Computed values

1. Ga2GeO5 (space group Pnnm): DFT (PBEsol) ΔE_f -1.88 eV atom⁻¹